Computed values

Al at the Σ13 (510)[001] symmetric tilt grain boundary in bcc Mo, substituting for Mo, 1.32 solute atoms per nm² by r²SCAN => nearest-neighbor Al-Mo distance (shortest) 2.56 Å, QTAIM (Bader) atomic charge of the Al solute 1.22 e, GB expansion along the plane normal, referenced to the clean GB -0.03 Å